First-principles data

DFT (PBE) predicts that an ultrathin sheet of ScNbPS₂ (#160) (1 layer) has a calculated band gap of 0.0 eV.